First-principles data

Calculations on AuCa4Sn3 in P4/mmm with r2SCAN yield a reflectance (450 nm) of 39 %, a reflectance (550 nm) of 61 %, a reflectance (633 nm) of 69 % and a reflectance (650 nm) of 71 %.
Calculations on SrCu2Sn2 in C2/m with r2SCAN yield a reflectance (450 nm) of 48 %, a reflectance (550 nm) of 49 %, a reflectance (633 nm) of 48 % and a reflectance (650 nm) of 47 %.